Simulation summary

Crystal, Space group, Case, Functional, Total energy per atom referenced to zero strain [meV/atom], "Average in-plane normal stress (+ tensile, − compressive) [GPa]"
K4ZnSb2, R-3m, +1% biaxial strain in the (10-10) plane, PET-OMAD-S+D3(BJ) (machine-learned potential), 0.645, 0.280
SnGeO2, P4mm, "(001) in-plane biaxial strain of -4.5%, no out-of-plane cell relaxation", DFT (LDA), 48.87, -13.22